DFT results

formula, symmetry, functional, remark, formation energy from the elements [eV/atom]
tetragonal titanium tungsten oxide (TiWO5), I4mm, GGA-PBEsol, doubtful: it includes the strain energy of another functional's geometry, -2.44